DFT-r2SCAN run on Cr₃O₈ [P1̄, triclinic] finished: net spin moment = 0.0 Bohr magnetons per atom
DFT-r2SCAN run on YTh₂As₃ [I4/mmm, tetragonal] finished: net spin moment = 0.0 Bohr magnetons per atom